ωB97X-D3(BJ) run on gaseous NbCl5(CO), name: carbonylpentachloroniobium finished: length of the shortest bond between central Nb and ligand Cl = 2.235 Å, center-to-ligand d_max(Nb–Cl) = 2.311 Å, niobium–carbon distance = 2.414 Å, min ∠C-Nb-Cl = 80 degrees, max. bond angle C-Nb-Cl = 180 degrees, minimum Cl-Nb-Cl angle = 88 degrees
PBE0-D3(BJ) run on gaseous NbCl5(AsH3) finished: shortest center-to-ligand Nb-Cl distance = 2.260 Å, max. Nb-Cl bond length (central atom to ligand) = 2.329 Å, coordination bond length Nb-As, central atom to ligand = 2.823 Å, IAO atomic charge at the Nb centre = 1.22 e, Q_Bader of the central Nb = 2.42 e